Relaxed structures from a DFT study of Re on Al's site in InAlP2 (P-4m2)

They can include metastable forms and reference structures, such as a clean host or a free molecule. Learned potentials proposed many of the starting structures, and made any amorphous part.

A periodic cell (Al23In24P48Re, charge -2), relaxed in r2SCAN:
96
Lattice="0 8.0328 11.3876 8.0328 -12.0491 0 8.0328 12.0491 0" pbc="T T T"
In 8.023 -12.004 0.032
In 8.019 -8.074 0.033
In 12.056 -4.034 -0.001
In 4.037 0.033 0.037
In 4.048 3.976 0.03
P 8.036 -2.016 1.546
P 12.046 -2.018 1.545
P 8.08 2.014 1.524
P 11.994 2.012 1.53
P 8.036 6.032 1.544
P 12.045 6.032 1.544
P 8.03 10.038 1.547
P 7.966 -10.039 1.648
P 8.027 -6.022 1.551
P 4.019 -2.016 1.556
P 4.073 2.006 1.633
P 4.017 6.022 1.551
Re 2.004 2.015 2.653
Al 6.083 2.003 2.821
Al 10.035 2.008 2.84
Al 13.986 2.005 2.832
Al 6.023 6.019 2.846
Al 10.038 6.039 2.85
Al 6.024 10.047 2.847
Al 10.039 -6.077 2.864
Al 6.019 -6.033 2.851
Al 6.025 -2.005 2.851
Al 10.04 -2.022 2.853
Al 10.04 10.099 2.866
P 2.016 0.158 4.012
P 2.009 3.868 4.011
P 6.029 -4.019 4.149
P 10.042 -4.041 4.147
P 6.041 0.003 4.132
P 10.044 -0.005 4.149
P 14.052 0.002 4.135
P 6.032 4.009 4.123
P 10.04 4.021 4.143
P 14.046 4.008 4.131
P 6.022 8.032 4.146
P 10.037 8.058 4.143
In 3.964 0.004 5.616
In 0.059 4.031 5.615
In 3.959 4.029 5.617
In 8.099 12.047 5.621
In 8.037 -4.029 5.711
In 8.026 -0.009 5.698
In 12.064 -0.006 5.698
In 8.019 4.013 5.686
In 12.058 4.017 5.69
In 4.013 8.024 5.709
In 8.033 8.04 5.701
In 12.045 8.042 5.697
P 4.014 2.012 7.201
P 8.032 2.005 7.249
P 12.046 2.008 7.248
P 8.029 6.018 7.243
P 12.051 6.024 7.246
P 8.027 10.045 7.244
P 12.042 10.052 7.237
P 8.033 14.069 7.198
P 8.04 -6.034 7.258
P 8.036 -2.011 7.258
P 4.007 6.016 7.254
P 4.011 10.04 7.257
Al 6.01 -2.006 8.539
Al 6 2.004 8.521
Al 6.012 6.029 8.541
Al 10.038 6.021 8.535
Al 14.067 6.032 8.543
Al 6.033 10.037 8.541
Al 10.036 10.037 8.527
Al 6.047 14.055 8.513
Al 10.038 14.065 8.495
Al 10.039 -2.012 8.572
Al 10.039 1.989 8.556
Al 2.006 6.046 8.562
P 6.023 0.003 9.831
P 2.01 4.014 9.824
P 6.024 4.012 9.825
P 10.044 4.011 9.832
P 14.058 4.012 9.822
P 6.026 8.032 9.835
P 10.042 8.027 9.824
P 14.054 8.039 9.836
P 6.034 12.054 9.817
P 10.042 12.059 9.807
P 10.046 -0.002 9.864
P 2.015 8.034 9.869
In 4.014 4.03 11.381
In 8.029 4.005 11.384
In 8.037 8.032 11.38
In 12.043 8.034 11.384
In 8.043 12.056 11.371
In 12.037 12.055 11.376
In 8.036 16.078 11.379

A periodic cell (Al23In24P48Re, charge -1, atomic moments summing to 0.6 μB), relaxed in r2SCAN:
96
Lattice="0 8.0328 11.3876 8.0328 -12.0491 0 8.0328 12.0491 0" pbc="T T T"
In 8.029 -12.022 0.017
In 8.027 -8.056 0.02
In 4.029 0.023 0.024
In 4.036 3.992 0.018
P 8.034 -2.011 1.546
P 12.048 -2.012 1.546
P 8.052 2.012 1.538
P 12.02 2.01 1.542
P 4.02 6.024 1.547
P 8.033 6.028 1.545
P 12.047 6.029 1.546
P 8.028 10.041 1.546
P 8.011 -10.039 1.619
P 8.028 -6.023 1.55
P 4.019 -2.013 1.551
P 4.021 2.009 1.616
Al 10.042 -6.052 2.847
Al 6.02 -6.028 2.848
Al 6.024 -2.005 2.849
Al 10.039 -2.017 2.847
Re 1.997 2.011 2.755
Al 6.049 2.007 2.835
Al 10.035 2.009 2.841
Al 14.018 2.007 2.843
Al 6.024 6.022 2.846
Al 10.038 6.035 2.845
Al 6.022 10.044 2.847
Al 10.039 10.073 2.847
P 6.028 -4.017 4.145
P 10.042 -4.032 4.143
P 6.035 0.002 4.138
P 10.044 -0.004 4.143
P 14.053 0 4.139
P 2.011 0.101 4.062
P 2.014 3.92 4.06
P 6.031 4.014 4.134
P 10.042 4.021 4.141
P 14.051 4.015 4.138
P 6.022 8.033 4.143
P 10.038 8.051 4.141
In 8.036 -4.021 5.702
In 3.987 0.009 5.652
In 8.031 -0.003 5.695
In 12.056 -0.003 5.695
In 0.036 4.019 5.651
In 3.986 4.02 5.655
In 8.028 4.015 5.691
In 12.054 4.018 5.692
In 4.014 8.03 5.701
In 8.032 8.036 5.695
In 12.047 8.037 5.693
In 8.067 12.053 5.659
P 8.038 -6.031 7.247
P 8.035 -2.009 7.249
P 4.016 2.01 7.226
P 8.033 2.007 7.247
P 12.046 2.009 7.245
P 4.011 6.021 7.247
P 8.032 6.022 7.243
P 12.049 6.026 7.245
P 4.012 10.04 7.249
P 8.031 10.041 7.24
P 12.045 10.05 7.233
P 8.031 14.066 7.224
Al 6.016 -2.005 8.536
Al 6.013 2.007 8.532
Al 10.039 1.996 8.55
Al 6.018 6.027 8.539
Al 10.039 6.024 8.538
Al 14.062 6.027 8.538
Al 6.028 10.04 8.536
Al 10.038 10.041 8.53
Al 6.033 14.057 8.525
Al 10.038 14.062 8.517
Al 10.039 -2.01 8.556
Al 2.006 6.037 8.55
P 6.023 0.001 9.835
P 2.009 4.017 9.829
P 6.026 4.016 9.83
P 10.043 4.013 9.832
P 14.058 4.015 9.828
P 6.027 8.035 9.834
P 10.043 8.032 9.829
P 14.057 8.037 9.832
P 6.031 12.051 9.823
P 10.041 12.054 9.819
P 10.045 -0.005 9.853
P 2.014 8.036 9.854
In 4.015 4.023 11.382
In 8.032 4.011 11.385
In 12.053 4.009 11.385
In 8.036 8.035 11.384
In 12.048 8.036 11.385
In 8.037 12.052 11.378
In 12.041 12.051 11.382
In 8.034 16.073 11.382

A periodic cell (Al23In24P48Re, charge +1, atomic moments summing to 0.8 μB), relaxed in r2SCAN:
96
Lattice="0 8.0328 11.3876 8.0328 -12.0491 0 8.0328 12.0491 0" pbc="T T T"
In 8.04 0.002 0.004
In 12.048 0.003 0.002
In 8.039 4.018 0.007
In 12.043 4.02 0.01
P 8.031 -6.033 1.545
P 4.022 -1.998 1.546
P 8.033 -2.011 1.547
P 12.053 -2.01 1.546
P 4.025 6.018 1.54
P 8.032 6.029 1.549
P 8.027 10.055 1.54
P 8.097 -10.038 1.603
P 3.943 2.012 1.606
P 8.02 2.01 1.555
P 12.056 2.01 1.555
P 12.051 6.031 1.552
Al 6.023 -6.019 2.845
Al 10.046 -6.021 2.816
Al 6.028 -2.01 2.845
Al 10.042 -2.015 2.838
Al 6.027 6.029 2.845
Al 10.039 6.037 2.843
Al 6.021 10.04 2.844
Al 10.039 10.041 2.816
Re 2.001 2.011 2.857
Al 6.027 2.011 2.874
Al 10.037 2.012 2.851
Al 14.046 2.011 2.874
P 6.027 -4.014 4.138
P 10.045 -4.03 4.133
P 6.024 -0.004 4.142
P 10.043 -0.006 4.133
P 14.06 -0.003 4.144
P 2.007 0.062 4.101
P 2.016 3.958 4.103
P 6.025 4.024 4.147
P 10.044 4.028 4.141
P 14.063 4.024 4.143
P 6.029 8.035 4.136
P 10.042 8.052 4.138
In 8.036 -4.012 5.681
In 4.035 0.015 5.705
In 8.041 0.005 5.692
In 12.043 0.004 5.693
In 4.039 4.006 5.716
In 8.04 4.021 5.7
In 12.049 4.019 5.698
In 4.02 8.039 5.681
In 8.034 8.032 5.686
In 12.051 8.031 5.685
In 8.014 12.06 5.712
In 8.019 16.053 5.706
P 8.041 -6.021 7.231
P 8.031 -2.008 7.233
P 8.03 2.008 7.243
P 12.052 2.009 7.242
P 4.014 6.032 7.234
P 8.033 6.033 7.244
P 12.051 6.03 7.242
P 4.021 10.04 7.235
P 8.039 10.037 7.239
P 12.042 10.043 7.23
P 4.017 2.004 7.26
P 8.034 14.057 7.258
Al 6.026 -2 8.529
Al 10.041 -2.007 8.518
Al 10.041 2.015 8.531
Al 2.01 6.02 8.531
Al 6.022 6.025 8.54
Al 10.041 6.029 8.54
Al 14.06 6.022 8.535
Al 6.024 10.043 8.533
Al 10.041 10.044 8.542
Al 6.016 14.058 8.548
Al 6.034 2.01 8.553
Al 10.04 14.059 8.555
P 6.023 -0.008 9.848
P 10.044 -0.004 9.817
P 2.011 4.023 9.835
P 6.025 4.02 9.838
P 10.042 4.017 9.831
P 14.062 4.019 9.836
P 2.011 8.039 9.817
P 6.024 8.041 9.844
P 10.044 8.038 9.835
P 14.061 8.045 9.832
P 6.031 12.041 9.841
P 10.043 12.047 9.838
In 8.051 0.016 11.368
In 4.018 4.018 11.384
In 8.037 4.019 11.381
In 12.049 4.021 11.378
In 0.015 8.026 11.365
In 4.004 8.02 11.369
In 4.006 12.062 11.367
In 8.035 16.065 11.383

A periodic cell (Al11In12P24Re, charge -2), relaxed in r2SCAN with forces of up to 0.14 eV/Å left:
48
Lattice="-4.0164 -8.0328 -5.6938 4.0164 -8.0328 5.6938 -8.0328 4.0164 5.6938" pbc="T T T"
In -4.006 -7.952 -5.623
Al -2.039 -10.101 -2.834
Al -5.967 -6.019 -2.847
Re -2.006 -6.267 -2.649
P -2.012 -4.168 -1.687
P -2.006 -12.098 -1.553
P -6.062 -8.027 -1.523
P -6.022 -4.021 -1.524
P -2.058 -8.229 -1.405
In 0.002 -12.102 0.045
In -4.007 -12.04 0.002
In -0.005 -8.017 0.044
In -3.932 -3.994 -0.032
In -0.1 -3.969 -0.028
In -4.078 -8.019 0.06
In -8.024 -3.949 0.057
P -4.029 -10.059 1.597
P 0.031 -10.052 1.563
P -8.058 -6.016 1.576
P -4.034 -5.994 1.575
P 0.002 -5.994 1.561
P -4.056 -1.995 1.563
P -0.031 -1.992 1.572
P 0.153 -14.034 1.683
P -8.196 -1.987 1.666
Al -2.005 -6.028 2.838
Al -6.101 -1.995 2.842
Al -6.028 -10.055 2.892
Al -1.979 -10.059 2.851
Al 1.998 -6.061 2.862
Al -6.043 -6.024 2.867
Al -2.038 -1.992 2.858
P -1.983 -8.032 4.112
P -2.014 -4.013 4.143
P -6.025 -12.061 4.177
P 2.036 -8.071 4.158
P -6.019 -8.031 4.153
P -6.044 -4.005 4.162
P -6.058 0.008 4.159
In -3.981 -8.097 5.72
In 0.012 -8.026 5.692
In -4.024 -4.017 5.702
In -4.059 0.013 5.718
P -3.998 -6.031 7.236
P 0.02 -6.019 7.257
P -4.016 -2.01 7.267
Al -6.001 -6.092 8.557
Al -2.004 -6.02 8.555

A periodic cell (Al11In12P24Re, charge +3, net moment 1 μB), relaxed in HSE06:
48
Lattice="-4.0164 -8.0328 -5.6938 4.0164 -8.0328 5.6938 -8.0328 4.0164 5.6938" pbc="T T T"
Al -6.078 -6.022 -2.77
Re -2.019 -6.027 -2.837
P -6.029 -8.047 -1.551
P -2.01 -7.974 -1.634
P -2.021 -4.081 -1.628
P -2.018 -12.057 -1.542
P -6.012 -3.983 -1.535
In -4.075 -8.015 0.035
In -8.057 -4.075 -0.044
In -4.067 -4.038 0.064
P -0.017 -10.052 1.544
P -3.991 -10.04 1.523
P -8.033 -6.015 1.548
P -4.026 -2.001 1.544
P -4.009 -6.033 1.569
P -0.016 -6.033 1.574
P -0.038 -2.004 1.551
P 0.079 -14.052 1.655
P -8.133 -1.995 1.67
Al -6.013 -10.027 2.799
Al -2.02 -10.024 2.847
Al -10.052 -6.076 2.787
Al -6.024 -6.024 2.839
Al -2.02 -6.028 2.881
Al -5.976 -2.006 2.92
Al -2.037 -2.025 2.866
P -6.007 -12.028 4.102
P -6.019 -8.042 4.112
P -6.03 -4.033 4.14
P -6.027 0.024 4.141
P -1.994 -8.049 4.166
P 2.002 -8.029 4.156
P -2.013 -4.022 4.15
In -8.007 -7.972 5.624
In -4.03 -7.953 5.633
In -8 3.945 5.624
In 0.005 -8.022 5.712
In -7.979 -3.994 5.717
In -4.01 -4.007 5.688
In -0.012 -4.016 5.691
In -7.982 -0.027 5.725
In -4.019 -0.011 5.694
P 0.028 -6.013 7.237
P -4.021 -2.009 7.237
P -3.998 -6.029 7.252
Al -6.02 -5.978 8.484
Al -1.975 -6.02 8.528
Al -6.013 -2.01 8.533

A periodic cell (Al11In12P24Re, charge +2, net moment 2 μB), relaxed in HSE06:
48
Lattice="-4.0164 -8.0328 -5.6938 4.0164 -8.0328 5.6938 -8.0328 4.0164 5.6938" pbc="T T T"
Al -6.054 -6.021 -2.792
Re -2.016 -6.024 -2.846
P -6.028 -8.046 -1.556
P -2.017 -7.97 -1.609
P -2.018 -4.08 -1.605
P -2.008 -12.048 -1.538
P -6.022 -3.993 -1.542
In -4.061 -8.021 0.021
In -8.052 -4.056 -0.018
In -4.057 -4.037 0.037
P -4.005 -10.036 1.535
P -0.016 -10.041 1.546
P -8.03 -6.024 1.548
P -4.031 -2.011 1.539
P -0.028 -2.01 1.545
P 0.069 -14.052 1.603
P -4.014 -6.033 1.559
P -0.004 -6.03 1.565
P -8.117 -2.002 1.607
Al -6.021 -10.033 2.823
Al -10.047 -6.058 2.796
Al -6.025 -6.023 2.848
Al -2.021 -10.022 2.851
Al -2.015 -6.029 2.867
Al -6.002 -2.01 2.894
Al -2.031 -2.026 2.857
P -6.013 -12.039 4.125
P -6.018 -8.037 4.13
P -6.028 -4.023 4.146
P -2.01 -4.024 4.148
P -6.029 0.011 4.141
P -2.007 -8.04 4.165
P 2.009 -8.035 4.157
In -8.009 -7.987 5.657
In -4.032 -7.978 5.672
In 0.001 -8.028 5.705
In -7.998 -3.997 5.709
In -4.009 -4.008 5.694
In -0.006 -4.011 5.692
In -7.997 -0.021 5.713
In -4.018 -0.006 5.694
In -8.005 3.971 5.657
P -3.996 -6.019 7.249
P 0.027 -6.016 7.233
P -4.018 -2.006 7.237
Al -6.017 -5.992 8.491
Al -1.98 -6.022 8.535
Al -6.012 -2.009 8.537

A periodic cell (Al11In12P24Re, charge +1, net moment 1 μB), relaxed in HSE06:
48
Lattice="-4.0164 -8.0328 -5.6938 4.0164 -8.0328 5.6938 -8.0328 4.0164 5.6938" pbc="T T T"
Re -2.016 -6.022 -2.852
Al -6.032 -6.025 -2.813
P -2.02 -7.965 -1.602
P -2.017 -4.075 -1.603
P -2.009 -12.043 -1.546
P -6.029 -8.042 -1.546
P -6.021 -4.004 -1.539
In -4.038 -8.022 0.013
In -8.043 -4.027 -0.005
In -4.03 -4.032 0.023
P -4.006 -10.038 1.538
P -0.013 -10.043 1.539
P -8.03 -6.02 1.546
P -4.026 -2.011 1.545
P -0.019 -2.005 1.544
P 0.057 -14.05 1.593
P -4.014 -6.029 1.558
P -0.005 -6.026 1.556
P -8.102 -1.999 1.606
Al -6.021 -10.038 2.831
Al -10.045 -6.028 2.816
Al -6.025 -6.024 2.849
Al -2.013 -10.034 2.85
Al -2.012 -6.028 2.863
Al -6.019 -2.01 2.876
Al -2.021 -2.015 2.852
P -6.015 -12.043 4.133
P -6.02 -8.037 4.133
P 2.008 -8.038 4.147
P -6.028 -4.022 4.149
P -2.008 -4.018 4.146
P -6.029 0.006 4.148
P -2.006 -8.041 4.159
In -8.017 -8.012 5.668
In -4.028 -8.008 5.683
In 0.005 -8.031 5.702
In -8.022 -4.002 5.698
In -4.012 -4.014 5.694
In -0.002 -4.016 5.693
In -8.024 -0.01 5.702
In -4.019 -0.003 5.7
P -4.001 -6.023 7.243
P 0.018 -6.02 7.24
P -4.019 -2.01 7.241
Al -6.021 -6.016 8.506
Al -1.991 -6.025 8.539
Al -6.021 -2.008 8.538
In -3.998 -4.036 11.363

A periodic cell (Al11In12P24Re), relaxed in HSE06 with forces of up to 0.11 eV/Å left:
48
Lattice="-4.0164 -8.0328 -5.6938 4.0164 -8.0328 5.6938 -8.0328 4.0164 5.6938" pbc="T T T"
Re -2.017 -6.025 -2.856
Al -6.017 -6.029 -2.837
P -2.015 -7.955 -1.591
P -2.012 -4.085 -1.596
P -2.007 -12.037 -1.547
P -6.032 -8.041 -1.546
P -6.024 -4.018 -1.547
In -8.036 -8.032 0.007
In -4.018 -8.029 -0.004
In -0.01 -8.028 -0.006
In -8.031 -4.008 0.007
In -4.01 -4.024 -0.003
In -0.011 -4.011 -0.004
P -4.013 -10.037 1.545
P -0.004 -10.037 1.545
P -8.031 -6.019 1.548
P -4.019 -6.027 1.547
P 0.003 -6.023 1.546
P -4.026 -2.015 1.544
P -0.007 -2.003 1.548
P 0.056 -14.049 1.574
P -8.1 -2.004 1.592
Al -6.023 -10.04 2.849
Al -10.041 -6.008 2.838
Al -6.024 -6.026 2.85
Al -2.009 -6.026 2.846
Al 2.006 -6.023 2.848
Al -2.014 -2.011 2.846
Al -2.008 -10.042 2.85
Al -6.032 -2.007 2.856
P -6.017 -12.051 4.146
P -6.019 -8.033 4.146
P -2.011 -8.035 4.148
P 2.01 -8.041 4.147
P -6.029 -4.017 4.146
P -2.011 -4.017 4.144
P -6.029 0.003 4.151
In -8.023 -12.047 5.69
In -8.028 -8.026 5.691
In -4.019 -8.034 5.703
In 0.001 -8.036 5.696
In -4.018 -4.017 5.695
In -0.001 -4.013 5.693
P -4.006 -6.023 7.244
P 0.012 -6.023 7.238
P -4.018 -2.01 7.246
Al -6.021 -6.033 8.529
Al -1.998 -6.025 8.544

A periodic cell (Al11In12P24Re, charge -1, net moment 1 μB), relaxed in HSE06 with forces of up to 0.19 eV/Å left:
48
Lattice="-4.0164 -8.0328 -5.6938 4.0164 -8.0328 5.6938 -8.0328 4.0164 5.6938" pbc="T T T"
In -4.032 -8.021 -5.676
Al -6.075 -6.045 -2.859
P -2.009 -12.044 -1.56
P -6.034 -8.052 -1.555
P -2.012 -7.919 -1.636
P -2.01 -4.152 -1.639
P -6.032 -4.039 -1.562
In -3.984 -8.048 -0.05
In -0.015 -12.077 0.016
In -0.038 -8.047 -0.049
In -8.013 -4.004 0.022
In -3.981 -4.042 -0.049
In -0.038 -4.019 -0.049
P -4.026 -10.044 1.54
P -0.009 -10.045 1.534
P -4.014 -6.048 1.523
P 0.005 -6.035 1.516
P -3.973 -2.039 1.527
P 0.019 -2.023 1.534
P -0.042 -14.064 1.596
P -8.019 -6.034 1.554
P -7.994 -2.018 1.605
Re -10.041 -2.022 2.71
Al -2.014 -10.062 2.836
Al -2.004 -6.04 2.821
Al 1.993 -6.036 2.838
Al -5.968 -2.02 2.835
Al -1.98 -2.02 2.833
Al -6.025 -10.056 2.859
Al 1.992 -10.093 2.852
Al -10.034 -5.992 2.852
Al -6.005 -6.047 2.85
P 2.004 -8.059 4.132
P -2.015 -8.048 4.131
P -6.018 -4.03 4.137
P -2.007 -4.033 4.132
P -6.02 -0.014 4.147
P -6.028 -12.058 4.169
P -6.021 -8.052 4.163
In -4.004 -8.064 5.719
In -0.004 -8.055 5.687
In -4.016 -4.035 5.691
In -0.001 -4.024 5.689
In -4.014 -0.007 5.699
P -4.029 -6.034 7.246
P -0.049 -6.037 7.227
P -4.019 -2.024 7.245
Al -2.031 -6.03 8.557

A periodic cell (Al11In12P24Re, charge -2), relaxed in HSE06:
48
Lattice="-4.0164 -8.0328 -5.6938 4.0164 -8.0328 5.6938 -8.0328 4.0164 5.6938" pbc="T T T"
In -4.042 -8.004 -5.653
Al -6.122 -6.044 -2.867
Al -1.995 -9.977 -2.827
P -1.991 -7.858 -1.689
P -1.994 -4.214 -1.687
P -2.014 -12.031 -1.559
P -6.032 -8.044 -1.554
P -6.034 -4.043 -1.565
In -3.942 -8.044 -0.086
In -0.058 -8.04 -0.067
In -3.944 -4.058 -0.081
In -0.057 -4.016 -0.07
In -0.032 -12.087 0.035
In -8.026 -8.037 0.012
In -7.995 -3.984 0.046
P -4.035 -10.04 1.537
P -0.019 -10.039 1.532
P -4.01 -6.055 1.525
P 0.012 -6.029 1.52
P -3.93 -2.048 1.515
P 0.035 -2.021 1.533
P -0.109 -14.06 1.619
P -8.007 -6.035 1.562
P -7.961 -2.023 1.656
Re -10.065 -2.021 2.61
Al -2.021 -10.071 2.833
Al -2 -6.042 2.819
Al 1.989 -6.035 2.849
Al -5.924 -2.023 2.818
Al -1.958 -2.011 2.832
Al -6.022 -10.056 2.875
Al 1.973 -10.123 2.872
Al -5.993 -6.048 2.86
P -2.02 -8.053 4.131
P 2.003 -8.067 4.136
P -6.008 -4.024 4.138
P -2.008 -4.029 4.134
P -6.011 -0.022 4.146
P -6.027 -12.056 4.188
P -6.022 -8.052 4.183
In -3.995 -8.09 5.746
In -0.007 -8.057 5.689
In -4.017 -4.039 5.701
In -0.004 -4.025 5.694
P -0.098 -6.037 7.23
P -4.051 -6.036 7.255
P -4.016 -2.023 7.257
Al -2.061 -6.03 8.573

A periodic cell (Al11In12P24Re, charge +4), relaxed in HSE06 with forces of up to 0.12 eV/Å left:
48
Lattice="-4.0164 -8.0328 -5.6938 4.0164 -8.0328 5.6938 -8.0328 4.0164 5.6938" pbc="T T T"
P -3.891 -6.045 -4.026
Al -6.112 -6.012 -2.765
Re -2.019 -6.03 -2.828
P -6.02 -8.046 -1.571
P -1.994 -7.954 -1.636
P -2.019 -4.133 -1.62
P -2.024 -12.064 -1.53
P -6.013 -3.976 -1.549
In -8.058 -4.104 -0.056
In -4.089 -8.019 0.034
In -4.1 -4.045 0.075
P -3.992 -10.038 1.516
P -4.028 -2.002 1.532
P -0.016 -10.056 1.565
P -8.034 -6.019 1.555
P -4.006 -6.045 1.566
P -0.014 -6.04 1.579
P -0.038 -2.012 1.564
P -8.18 -1.992 1.664
Al -6.011 -10.024 2.79
Al -2.032 -10.009 2.847
Al -10.05 -6.098 2.79
Al -6.023 -6.026 2.841
Al -2.02 -6.025 2.882
Al -5.956 -2.007 2.92
Al -2.046 -2.036 2.868
P -6.009 -12.016 4.105
P -6.012 -8.05 4.12
P -6.034 -4.032 4.131
P -6.037 0.029 4.124
P -1.991 -8.041 4.167
P 2 -8.014 4.162
P -2.017 -4.025 4.155
In -8.006 -7.939 5.613
In -4.021 -7.923 5.624
In -7.999 3.91 5.616
In 0.001 -8.021 5.71
In -7.955 -3.997 5.732
In -4.013 -4 5.687
In -0.02 -4.012 5.693
In -7.947 -0.032 5.744
In -4.022 -0.003 5.675
P 0.021 -6.013 7.226
P -4.016 -1.998 7.223
P -4.002 -6.027 7.268
Al -1.971 -6.008 8.529
Al -6.017 -5.946 8.49
Al -6.001 -2.002 8.527

A periodic cell (Al11In12P24Re, charge -4), relaxed in HSE06 with forces of up to 0.16 eV/Å left:
48
Lattice="-4.0164 -8.0328 -5.6938 4.0164 -8.0328 5.6938 -8.0328 4.0164 5.6938" pbc="T T T"
Al -6.037 -6.038 -2.87
Al -2.031 -9.892 -2.811
P -1.99 -7.79 -1.651
P -1.963 -4.235 -1.66
P -2.068 -11.988 -1.588
P -6.003 -8.007 -1.503
P -5.966 -4.059 -1.545
In -0.035 -15.995 -0.015
In -0.049 -12.132 -0.015
In -3.896 -8.055 -0.022
In -8.044 -8.003 0.006
In -0.12 -8.033 0.008
In -3.88 -4.02 -0.032
In -8.01 -3.946 -0.022
In -0.089 -3.941 -0.012
P -0.018 -10.102 1.52
P -0.016 -5.984 1.542
P -0.049 -14.063 1.562
P -4.029 -10.066 1.6
P -8.046 -5.985 1.55
P -4.023 -6.036 1.558
P -8.014 -2.007 1.578
P -3.958 -2.012 1.586
P 0.012 -1.926 1.562
Re -10.058 -2.004 2.613
Al -2.008 -6.033 2.835
Al -6.008 -1.991 2.821
Al 1.961 -10.178 2.859
Al -6.046 -10.061 2.863
Al -1.987 -10.089 2.856
Al -6.032 -6.005 2.851
Al 1.948 -6.022 2.873
Al -1.969 -1.968 2.874
P -6.047 -12.067 4.14
P 1.957 -8.091 4.101
P -6.062 -8.036 4.125
P -2.001 -8.05 4.124
P -6.081 -3.99 4.157
P -2.032 -4.012 4.15
P -6.054 -0.003 4.164
In -4.047 -8.111 5.683
In -0.012 -8.063 5.704
In -4.065 -4.019 5.695
In -0.022 -4.014 5.711
P -4.067 -6.051 7.219
P -0.064 -6.034 7.244
P -4.055 -2.003 7.263
Al -2.069 -6.037 8.536

A periodic cell (Al11In12P24Re, charge -3, net moment 3 μB), relaxed in HSE06:
48
Lattice="-4.0164 -8.0328 -5.6938 4.0164 -8.0328 5.6938 -8.0328 4.0164 5.6938" pbc="T T T"
Al -5.987 -6.04 -2.902
Al -2.01 -10.003 -2.817
P -2.03 -12.058 -1.587
P -1.992 -7.97 -1.623
P -5.996 -4.056 -1.575
P -1.999 -4.091 -1.623
P -6.012 -8.031 -1.54
In -0.026 -16.015 0.017
In -0.03 -12.123 0.012
In -3.934 -8.054 -0.043
In -0.071 -8.068 -0.023
In -7.991 -3.977 0.014
In -3.942 -4.011 -0.047
In -0.069 -3.974 -0.033
P 0.007 -10.084 1.532
P -8.03 -6.027 1.548
P -4.014 -6.036 1.525
P -0.006 -6.018 1.507
P 0.046 -14.067 1.575
P -4.025 -10.064 1.558
P -8.072 -2.034 1.593
P -3.997 -2.013 1.561
P 0.018 -1.979 1.553
Al -1.989 -10.082 2.832
Al -6.015 -6.043 2.843
Al -1.999 -6.043 2.811
Al 1.976 -6.038 2.832
Re -10.038 -2.018 2.814
Al -6.043 -2.015 2.807
Al -1.983 -1.995 2.841
Al -6.026 -10.073 2.865
Al 1.988 -10.099 2.869
P -6.028 -8.056 4.146
P -2.007 -8.05 4.108
P 1.991 -8.049 4.107
P -6.042 -4.024 4.14
P -2.015 -4.029 4.13
P -6.04 -0.014 4.148
P -6.027 -12.074 4.164
In -4.008 -8.118 5.72
In -0.003 -8.057 5.678
In -4.034 -4.047 5.687
In 0.001 -4.033 5.688
In -4.017 0.006 5.684
P -4.034 -6.054 7.234
P -0.023 -6.044 7.235
P -4.022 -2.022 7.237
Al -2.03 -6.036 8.543

A periodic cell (Al11In12P24Re, charge -2, net moment 2 μB), relaxed in HSE06 with forces of up to 0.21 eV/Å left:
48
Lattice="-4.0164 -8.0328 -5.6938 4.0164 -8.0328 5.6938 -8.0328 4.0164 5.6938" pbc="T T T"
Al -6.017 -6.034 -2.861
Al -2.013 -9.945 -2.81
P -2.032 -12.009 -1.575
P -2.006 -7.885 -1.561
P -1.984 -4.173 -1.613
P -6.018 -8.026 -1.52
P -5.994 -4.037 -1.546
In -0.018 -16.023 0.002
In -0.024 -12.086 -0.004
In -4.017 -12.049 0.007
In -8.041 -8.01 0.01
In -3.966 -8.042 0.002
In -0.055 -8.043 0.012
In -8.005 -3.965 0.005
In -3.936 -4.015 -0.022
In -0.054 -3.977 -0.009
P 0.01 -10.075 1.547
P 0.004 -6.005 1.541
P -0.008 -14.046 1.556
P -4.02 -10.057 1.577
P -8.037 -5.997 1.557
P -4.018 -6.023 1.553
P -8.037 -1.987 1.575
P -3.989 -2.011 1.566
P 0.015 -1.968 1.558
Re -10.05 -2.031 2.736
Al -1.999 -6.025 2.835
Al -6.023 -1.999 2.832
Al -6.03 -10.053 2.863
Al -1.987 -10.066 2.85
Al 2.003 -10.13 2.871
Al -6.024 -6.017 2.856
Al 1.985 -6.02 2.858
Al -1.984 -1.988 2.858
P 1.996 -8.064 4.119
P -6.032 -8.036 4.142
P -1.989 -8.036 4.124
P -2.014 -4.014 4.149
P -6.027 -12.057 4.156
P -6.049 -4.005 4.156
P -6.04 0.001 4.161
In -4.007 -8.074 5.689
In 0.006 -8.047 5.698
In -4.036 -4.025 5.697
P -4.029 -6.041 7.235
P -0.024 -6.029 7.244
P -4.029 -2.006 7.25
Al -2.029 -6.029 8.548

A periodic cell (Al11In12P24Re, charge +3, net moment 1 μB), relaxed in DD-RSH-CAM:
48
Lattice="-4.0164 -8.0328 -5.6938 4.0164 -8.0328 5.6938 -8.0328 4.0164 5.6938" pbc="T T T"
Al -6.077 -6.022 -2.769
Re -2.02 -6.026 -2.838
P -6.027 -8.047 -1.556
P -2.01 -7.975 -1.642
P -2.021 -4.08 -1.636
P -2.017 -12.057 -1.548
P -6.009 -3.983 -1.541
In -4.071 -8.014 0.033
In -8.056 -4.07 -0.045
In -4.063 -4.039 0.063
P -3.991 -10.04 1.529
P -4.026 -2.001 1.549
P -0.017 -10.054 1.55
P -8.034 -6.014 1.554
P -4.01 -6.034 1.575
P -0.015 -6.033 1.582
P -0.039 -2.002 1.558
P 0.076 -14.052 1.661
P -8.131 -1.995 1.677
Al -6.012 -10.026 2.8
Al -2.02 -10.024 2.848
Al -10.052 -6.075 2.787
Al -6.025 -6.024 2.84
Al -2.021 -6.029 2.88
Al -5.977 -2.006 2.921
Al -2.038 -2.025 2.867
P -6.007 -12.028 4.095
P -6.019 -8.041 4.106
P -6.032 -4.033 4.135
P -2.013 -4.022 4.144
P -6.029 0.025 4.135
P -1.993 -8.049 4.159
P 2.003 -8.03 4.15
In -8.007 -7.978 5.626
In -4.031 -7.958 5.633
In 0.005 -8.022 5.711
In -7.983 -3.995 5.717
In -4.012 -4.008 5.686
In -0.011 -4.015 5.691
In -7.987 -0.026 5.724
In -4.02 -0.011 5.692
P 0.029 -6.013 7.241
P -4.02 -2.009 7.244
P -3.998 -6.031 7.258
Al -6.02 -5.978 8.484
Al -1.974 -6.019 8.528
Al -6.013 -2.011 8.535
In -3.982 -4.083 11.32
